crystal	space group	case	theory	remark	result
TaSe2	P-6m2	O substituting for Se (site 3 of 4), 3.12% O	r²SCAN+D3(BJ)	doubtful: the cells may differ in a second way, such as a distortion that only some of them made, so their differences needn't come from the stated change	density of states within about 0.4 eV of the Fermi level 0.590 states/eV per atom
HfAgZn	P-62m	neutral missing silver atom (next to 2 Ag, 3 Hf and 6 Zn), 27-atom cell, from the pure elements	DFT-r2SCAN	-	defect formation energy 0.9 eV